First-principles data

Formula	Space group	Functional	Optical reflectivity R at 450 nm [%]	Optical reflectivity R at 550 nm [%]	Optical reflectivity R at 633 nm [%]	Optical reflectivity R at 650 nm [%]
Sc4PtAu3	Pmmm	r2SCAN	23	34	54	57